Simulation summary

- Zn2SnO4 (P4122), H on O's site, on the 8d site with 3 Zn + 1 Sn neighbours at a mean 2.04 Å: r2SCAN r_min(H–Sn), charge state q = +1 1.92 Å, magnitude of the H displacement from its lattice site for defect charge +1 0.27 Å